DFT results

We ran r2SCAN on the complex formed by a carbon interstitial and a carbon interstitial in 4H-SiC (4H structure, net charge 0, Cs-symmetric geometry) and found that its bond length C-C (the shortest at the defect) is 1.354 Å and its net spin moment is 0 μB.